Simulation summary

Within r²SCAN, Sr2PdSn2 (C2/m) is found to have an absorptive part of the interband relative permittivity at 0.5 eV of 26, an absorptive part of the interband relative permittivity at 0.75 eV of 21, an absorptive part of the interband relative permittivity at 1 eV of 16, an absorptive part of the interband relative permittivity at 1.25 eV of 14, an absorptive part of the interband relative permittivity at 1.5 eV of 12 and an absorptive part of the interband relative permittivity at 2 eV of 14.

V12Sn3As (Pmmm) was studied in r²SCAN, where its density of states at the Fermi energy including spin-orbit interaction equals 0.90 per eV per atom.

Within r²SCAN, SrTiAsF (P4/nmm) is found to have a real relative permittivity (n² − k²) at 633 nm of 11 and an ε″(633 nm) of 5.5.

Within r²SCAN, BiMg2O2(AsO4) (Cmcm) is found to have an average Bader volume of Bi of 21.1 Å³, an average Bader volume of Mg of 4.9 Å³, an average Bader volume of As of 7.4 Å³ and an average Bader volume of O of 15.4 Å³.

Eu8(CN)(CN2)3I9 (P3m1) was studied in r2SCAN+rVV10 shifted to the HSE06 gap, where its static refractive index n(0) equals 2.05, its ε∞ equals 4.18, its n(589 nm) equals 2.16, its birefringence in the long-wavelength limit equals 0.005, its refractive-index anisotropy at 589 nm equals 0.014 and its photon energy at which the direct absorption coefficient reaches 1 μm⁻¹ equals 2.63 eV.

Y6Ru2Al (Immm) was studied in r²SCAN, where its mean atomic volume equals 25.6 Å³ per atom.

MgTiZn2 (P4/mmm) was studied in r²SCAN, where its 11 component of the elastic stiffness tensor in Voigt notation equals 180 GPa, its 12 component of the elastic stiffness tensor in Voigt notation equals 2.6 GPa, its 13 component of the elastic stiffness tensor in Voigt notation equals 79.7 GPa, its 33 component of the elastic stiffness tensor in Voigt notation equals 111 GPa, its 44 component of the elastic stiffness tensor in Voigt notation equals 90.8 GPa and its 66 component of the elastic stiffness tensor in Voigt notation equals 38.4 GPa.

(C12H14N2)Cl2 (P-1) was studied in r2SCAN+rVV10, where its average Bader volume of C equals 9.8 Å³, its average Bader volume of H equals 5.4 Å³, its average Bader volume of N equals 13.3 Å³ and its average Bader volume of Cl equals 34.8 Å³.

YZrNi4 (F-43m) was studied in r²SCAN, where its N_4d(EF) of Y in states/(eV·Y atom) equals 0.63, its N_4d(EF) of Zr in states/(eV·Zr atom) equals 0.82 and its N_3d(EF) of Ni in states/(eV·Ni atom) equals 0.50.

Y3TiPt12 (P4/mmm) was studied in r²SCAN, where its N_4d(EF) of Y in states/(eV·Y atom) equals 0.18, its N_3d(EF) of Ti in states/(eV·Ti atom) equals 0.37 and its N_5d(EF) of Pt in states/(eV·Pt atom) equals 0.61.

Within r²SCAN, CaNi2Zn3 (P6/mmm) is found to have a ρλ along the worst axis of 14.2 ×10⁻¹⁶ Ω m².

Within r²SCAN, Sc5Mg4Pt4 (I4/m) is found to have a main component Vzz of the EFG tensor at Mg of 2.04 ×10²¹ V/m², an asymmetry parameter η of the Mg EFG tensor of 0.28, an unsigned quadrupole coupling constant (QCC) of Mg of 9.83 MHz and a highest-frequency Mg NQR line of 2.91 MHz.

Sr2RhF8 (C2/m) was studied in r²SCAN, where its electron occupation of the 4d subshell per rhodium atom equals 6.6, its DOS-weighted average of E − E_VBM over occupied Rh 4d states equals -3.36 eV, its electron occupation of the 2p subshell per fluorine atom equals 5.6 and its DOS-weighted average of E − E_VBM over occupied F 2p states equals -3.20 eV.

Within r²SCAN, BaCu3Si2 (C2/m) is found to have a N_5d(EF) of Ba in states/(eV·Ba atom) of 0.54, a N_3d(EF) of Cu in states/(eV·Cu atom) of 0.14 and a N_3p(EF) of Si in states/(eV·Si atom) of 0.57.

Within HSE, BaCaGa4O8 (Imm2) is found to have a calculated bandgap of 4.93 eV.

Mg2ZrRh (I4/mmm) was studied in r²SCAN, where its absorptive part of the interband relative permittivity at 0.5 eV equals 79, its absorptive part of the interband relative permittivity at 0.75 eV equals 54, its absorptive part of the interband relative permittivity at 1 eV equals 43, its absorptive part of the interband relative permittivity at 1.25 eV equals 29, its absorptive part of the interband relative permittivity at 1.5 eV equals 26 and its absorptive part of the interband relative permittivity at 2 eV equals 16.

GaGeSe (R-3m) was studied in r2SCAN+rVV10, where its effective mass of holes in the a–b plane equals 1.1 m_e and its hole effective mass along [001] equals 0.10 m_e.

C9H11ClCu2O10 (Cmcm) was studied in r2SCAN+rVV10, where its volumetric mass density equals 1.97 g/cm³.

Y3Ag3Zn8 (Immm) was studied in r²SCAN, where its plasma frequency equals 3.81 eV, its root-mean-square Fermi velocity equals 4.52 ×10⁵ m/s, its resistivity–mean free path product (ρλ) equals 17.3 ×10⁻¹⁶ Ω m², its minimum plasma frequency equals 3.08 eV, its highest plasma frequency ωp in any direction equals 4.62 eV and its best-axis ρλ equals 12.2 ×10⁻¹⁶ Ω m².

Within r2SCAN+U, Cs3BaMn2F9 (P-3m1) is found to have a maximum integrated spin magnetization within an atomic sphere of 4.25 μ_B.

Within r2SCAN+U, Tl2WCl2F4 (C2/m) is found to have an energy above the convex hull of 0.0 meV per atom and a volumetric mass density of 6.46 g/cm³.

Rh2CrSi (Cmcm) was studied in r²SCAN, where its N_4d(EF) of Rh in states/(eV·Rh atom) equals 0.54, its N_3d(EF) of Cr in states/(eV·Cr atom) equals 0.50 and its N_3p(EF) of Si in states/(eV·Si atom) equals 0.098.

Within r2SCAN+rVV10, Sr2CePaAs4 (P2/m) is found to have a dNN(Pa–As) of 2.84 Å, a dNN(Ce–As) of 3.00 Å and a dNN(Sr–As) of 3.11 Å.

KNa2TiF6 (P1) was studied in r2SCAN+U, where its on-site magnetic moment m_Ti equals 0.72 μ_B.